Simulation summary

Fe$_{2}$CoAl [P4/mmm], (110) slab, thickness t = 3.9 Å / BLYP / calculated energy gap 0.0 eV